Simulation summary

## Ni2AlSiGe2 in P1
HSE06 hybrid DFT results
calculated band gap: 0.00 eV